First-principles data

DFT-r2SCAN gives an O atom (bonded to 3 In and 1 Zn; 2.85 Å from the defect) at interstitial H (charge -1; as a hydroxyl; nearest metals In at 2.5 Å, In at 2.6 Å, In at 2.7 Å, Zn at 2.8 Å and In at 2.8 Å) in amorphous In-Ga-Zn-O (In:Ga:Zn = 3:1:1) (remark: not checked against measurements; a learned potential made the glass; metals trap two of the electrons, and in HSE06 such forms are almost never as stable as charge +1; includes a lasting rearrangement of the glass; without the cell's charged background, about 0.2 eV higher per unit of positive charge; with the core hole its sign may differ) an initial-state O 1s core-level binding energy shift relative to the O average in the defect-free film of 0.11 eV and an initial-state chemical shift of the O 1s XPS binding energy from the same atom's defect-free value of -0.36 eV.